DFT results

| crystal | space group | case | functional | remark | DOS near EF (about ±0.4 eV) [states/eV per atom] |
|---|---|---|---|---|---|
| Hf2Ta5N7 | C2/m | - | DFT (PBE) | - | 0.355 |
| Mo2 Re1 S8 W1 | Pmm2 | +1.5% strain applied along the [001] axis | GFN1-xTB (tight binding) | doubtful: the average over energy may be far from the value at the Fermi level itself, and can even change the other way | 0.230 |
| Bi1 Ga3 Ge1 Te7 | P3m1 | - | DFT (PBEsol) | doubtful: the average over energy may be far from the value at the Fermi level itself, and can even change the other way | 0.338 |
| Mo1 S8 Ti3 | P-6m2 | - | DFT-LDA | doubtful | 0.293 |